Simulation summary

Q: What does HSE06+D3(BJ) give for a sheet of HfTiSe4 [C2/m] (2 layers)?
A: The calculated energy band gap is 0.6 eV.

Q: What does HSEsol give for the (001) surface of Sc2InN3 [Cmcm] (9.1 Å film)?
A: The E_vac − E_VBM is 4.6 eV.

Task: estimate the GW (G0W0 from PBEsol) result for hexagonal MgPbSSe [#187].
Answer: calculated energy band gap 1.1 eV

Task: estimate the r2SCAN+D3(BJ) result for boron substituting for selenium in a sheet of Pd2Te2SeS (on 1 of 4 sublattice sites) (remark: doubtful).
Answer: WF 6.3 eV